DFT results

When Co(Si) in Si (charge 0, spin 1/2, about C3v symmetry, nucleus: Co with 4 Si at 2.31 to 2.33 Å, part of the defect and with the most spin) is calculated with HSE06 (remark: not checked against measurements; not fully relaxed; may be spin-contaminated), the e²Qq/h (⁵⁹Co) is -59.5 MHz and the η_EFG is 0.00.